formula & symmetry & functional & result \\
\hline
TiFeRuSn & F-43m & r2SCAN & ⟨ω$_{ph}$⟩ 201 1/cm; Debye characteristic temperature from the first moment of the phonon spectrum 386 K; width of the widest forbidden frequency range between phonon bands 0 1/cm; zero-point vibrational energy 37.4 meV/atom; specific heat capacity at constant volume c$_V$ (T = 298 K) 0.284 kJ/(kg K) \\
GaAlS3 & Cc & r2SCAN & RI for light linearly polarised in the direction θ = 62° (from z), φ = 0° (from x) 2.195; refractive index for light polarized along the b axis 2.221; RI for light linearly polarised in the direction θ = 28° (from z), φ = 180° (from x) 2.256 \\